With r²SCAN, we obtain for Be/Ti co-substituted wurtzite AlN with cation-site fractions of 25% Be and 25% Ti (cell and ions relaxed to zero stress, one Al24Be12Ti12N48 SQS cell, single ferroelectric domain) (remark: the same calculation in r2SCAN+rVV10 missed its lab check; linear only in small strains) a piezoelectric constant d33 of 18.2 pm/V, a piezoelectric constant d31 of -5.2 pm/V, a piezoelectric constant d15 of 0.4 pm/V and a piezoelectric constant d33,f of a clamped film (along c) of 11.91 pm/V.